DFT results

Task: estimate the phonons at Γ and the response to a field (r²SCAN+rVV10) result for cubic GeSb₄Se₈ (#216) (temperature: 300, carriers: electrons, doping: 19).
Answer: zero-frequency dielectric constant ε(0) given to AMSET 23.3 and polar phonon effective energy ħω_eff 18 meV